DFT results

- Li2PdO2 in C2/m: DFT (LDA) density of states N(E) averaged over approximately EF ± 0.4 eV 0.525 states/eV per atom
- CsCl-type HgMn in Pm-3m, -0.5% uniaxial strain along [001]: DFT (PBEsol) density of states N(E) averaged over approximately EF ± 0.4 eV 0.586 states/eV per atom, highest spin moment of any atom 3.550 μ_B, strain-induced change in total energy -0.062 meV atom⁻¹, applied uniaxial stress (σ > 0 for tension) 0.017 GPa; vs experiment: unstrained HgMn (Pm-3m): ordered moment = 3.9 μB (for Mn, neutron diffraction)
- WS2 in Pa-3: vdW-DF-cx density of states N(E) averaged over approximately EF ± 0.4 eV 1.014 states/eV per atom, VRH shear modulus G 60.25 GPa, isotropic Young's modulus in the Voigt–Reuss–Hill (VRH) scheme 160.9 GPa, energy difference ΔE with respect to the R3m phase 643.2 meV atom⁻¹, Poisson's ratio from the Hill-averaged bulk and shear moduli 0.336, vL (polycrystal) 5.487 km s⁻¹; vs experiment: WS2 (P63/mmc): Young's modulus = 302.4 GPa (monolayer)
- ordered PtGe0.25Si0.75 in Pmc21: DFT (PBEsol) density of states N(E) averaged over approximately EF ± 0.4 eV 0.249 states/eV per atom